At the r2SCAN meta-GGA level, a pair made of gallium at the zirconium position and an interstitial fluorine atom (Ga_Zr–F_i) in baddeleyite (ZrO2) (O site (3 × Zr, 2.05–2.16 Å), q = -2) (remark: such values missed their lab check, which had only other elements) shows a ΔEB(Zr 3d) w.r.t. perfect bulk (initial-state approx., 1 atom, 2.0 Å from defect center) of -0.15 eV, a ΔEB(Zr 3d) w.r.t. perfect bulk (initial-state approx., 1 atom, 2.1 Å from defect center) of -0.26 eV, a ΔEB(Zr 3d) w.r.t. perfect bulk (initial-state approx., 1 atom, 3.5 Å from defect center) of -0.06 eV, a ΔEB(Zr 3d) w.r.t. perfect bulk (initial-state approx., 1 atom, 3.9 Å from defect center) of -0.27 eV and a ΔEB(Zr 3d) w.r.t. perfect bulk (initial-state approx., 1 atom, 4.5 Å from defect center) of -0.50 eV. According to r2SCAN meta-GGA, Ga on Hf's site next to W on Hf's site in HfZrO4 [Pc] (polar orthorhombic phase, Hf and Zr in alternate (001) planes, charge +1) (remark: such values missed their lab check, which had only other elements) has a ΔEB(Zr 3d) w.r.t. perfect bulk (initial-state approx., 1 atom, 4.5 Å from defect center) of 0.00 eV and a ΔEB(Zr 3d) w.r.t. perfect bulk (initial-state approx., 1 atom, 5.0 Å from defect center) of 0.34 eV.